formula; system; functional; remark; result
reaction Al(hfac)(CH3)* → Al(hfac)* + CH3* on Ru(0001); hfac: hexafluoroacetylacetonate; rev-vdW-DF2; this method missed its lab check; energy barrier for the surface reaction from the adsorbed initial state 0.89 eV
Mo(CO)(NO)* → Mo(CO)* + NO* on Mo(321); -; rev-vdW-DF2; this method missed its lab check; energy barrier for the surface reaction from the adsorbed initial state 0.65 eV
CH3C(CH)CH3(ads) → CH3C(C)CH3(ads) + H(ads) on the Rh(111) surface; -; r2SCAN+rVV10//rev-vdW-DF2; "the same calculation in rev-vdW-DF2 missed its lab check; the slab's lower magnetic state isn't used"; energy barrier for the surface reaction from the adsorbed initial state 0.11 eV
B2(ads) → 2 B(ads) on Ir(211); -; RPBE//rev-vdW-DF2; "the saddle has no imaginary mode on a rigid slab; the barrier may be too low, as DFT didn't follow the whole path"; energy barrier for the surface reaction from the adsorbed initial state 0.23 eV
CH3CH2CH2* → CH3CHCH2* + H* on the Mo/N-terminated β-Mo2N(001) surface; -; RPBE//rev-vdW-DF2; -; energy barrier for the surface reaction from the adsorbed initial state 0.60 eV
reaction Al(C2H5)(dmap)* → Al(C2H5)* + dmap* on Al/Ni-terminated NiAl(110); dmap: 1-dimethylamino-2-propoxide; rev-vdW-DF2; "this method missed its lab check; DFT didn't follow the whole path"; energy barrier for the surface reaction from the adsorbed initial state 1.10 eV
the reaction CH3C* → CH2C* + H* on Al/Ir-terminated IrAl(110); -; RPBE//rev-vdW-DF2; -; energy barrier for the surface reaction from the adsorbed initial state 1.09 eV
loss of one O atom from adsorbed HCHO to the Al/Sc-terminated Al3Sc(111) surface, leaving CH2* and O*; -; r2SCAN+rVV10//rev-vdW-DF2; the same calculation in rev-vdW-DF2 missed its lab check; "energy barrier for the surface reaction from the adsorbed initial state 0.75 eV; apparent activation barrier, referenced to the gas-phase reactant -1.66 eV"
reaction Ti(N(CH3)2)* → Ti* + N(CH3)2* on Al-terminated γ-TiAl(110); -; optB88-vdW//rev-vdW-DF2; the same calculation in rev-vdW-DF2 missed its lab check; energy barrier for the surface reaction from the adsorbed initial state 1.03 eV
the reaction Al(Me-amd)(CH3)* → Al(Me-amd)* + CH3* on Al-terminated RuAl(100); Me-amd: N,N'-dimethylacetamidinate; RPBE//rev-vdW-DF2; -; energy barrier for the surface reaction from the adsorbed initial state 1.14 eV
CH3C(N)NC(CH2)O(ads) → CH3C(N)NC(CH)O(ads) + H(ads) on the Cu(111) surface; -; r2SCAN+rVV10//rev-vdW-DF2; the same calculation in rev-vdW-DF2 missed its lab check; energy barrier for the surface reaction from the adsorbed initial state 1.35 eV
the reaction Al(C2H5)(Cp)* → Al(C2H5)* + (Cp)* on Al/Rh-terminated RhAl(110); -; r2SCAN+rVV10//rev-vdW-DF2; the same calculation in rev-vdW-DF2 missed its lab check; energy barrier for the surface reaction from the adsorbed initial state 0.34 eV